DFT results

bare Re(0001), etch step Cl2(g) → 2 Cl (each on 3 Re) (Cl2 breaking its Cl-Cl bond), 1.05 nm² cell | RPBE//r2SCAN+rVV10 (remark: not checked against measurements) | reaction energy relative to the separated reactants: -4.00 eV